Calculated properties

When a surface Ge atom (bonded to H and 2 Ge, and to F of the adsorbate; level with the adsorbate-free surface's top heavy atom; one of 2 alike) beside reacted ClF3 (split into ClF (on H) and 2 × F (on Ge)) on 2×1-reconstructed Ge(100) slab with both atoms of every dimer singly H-terminated (coverage = 0.78/nm2) is calculated with HSE06 ΔSCF on r2SCAN+rVV10 geometries (remark: a 3p hole stands in for the 3d one; other products may be lower), the Ge 3d5/2 core-level binding energy (CLBE, from the surface's pre-adsorption vacuum level, aligned to one measured peak) is 34.78 eV and the XPS chemical shift of Ge 3d5/2 from the substrate component is 1.07 eV.